Calculated properties

We ran PBEsol on HSE06 geometries on the point defect Si_i in beta-silicon nitride (charge -3, spin 1/2, about C3h symmetry, nucleus: N with 3 Si at 1.70 to 1.81 Å, 3.01 Å from the atom with the most spin, mean of 6 alike) and found that its isotropic part of the nitrogen-14 hyperfine tensor is 3.79 MHz, its dipolar hyperfine coupling T of ¹⁴N (A∥ = A_iso + 2T) is 1.65 MHz, its ¹⁴N NQCC is -2.19 MHz and its N↑ − N↓ in the atom's Voronoi cell is 0.036 electrons. We ran LAK on r²SCAN geometries on a Zn atom (bonded to 5 O at 1.94 to 2.24 Å) in a-InGaZnO4 model prepared by cooling at 270 K/ps (defect-free, melt-quenched sample 3) (remark: such values missed their lab check; a learned potential made the glass) and found that its nuclear quadrupole coupling constant C_Q of ⁶⁷Zn is 24.4 MHz.